Calculated properties

native oxide of molybdenum, modeled as amorphous MoO₃ with 4.1 OH per nm², reaction C6H6N* + H2 → aniline + H* at a full inhibitor layer of aniline (bound by aniline + OH* → C6H6N* + H2O; 2.7 per nm²), in-plane cell area 1.46 nm²
functional: r2SCAN+rVV10
remark: a structure isn't fully relaxed; one patch of a glass that a learned potential made
length of the H-Mo bond created by the reaction, measured in the product: 1.70 Å